Computed values

| crystal | symmetry | system | theory | remark | V/N [Å^3/atom] |
|---|---|---|---|---|---|
| Pt2Ni | I4/mmm | - | r²SCAN | - | 13.9 |
| CoFeAl4 | P4/mmm | - | HSE06 | doubtful | 12.6 |
| Hf2Sn | I4/mmm | - | vdW-DF3-opt1 | - | 21.2 |
| Ba3Sr3Sn2O2 | R-3m | 1 + 1 superlattice | MACE-MPA-0 (machine-learned potential) | - | 30.3 |
| VAgAu | C2/m | 2 + 2 superlattice | r²SCAN | - | 16.3 |
| WHfS4 | Cmm2 | - | r2SCAN+D3(BJ) | - | 20.0 |
| Cr3Ge | P6_3/mmc | - | optB86b-vdW | - | 12.1 |
| SrCoPdGa | Pmm2 | 1 + 1 superlattice | PBEsol | - | 20.3 |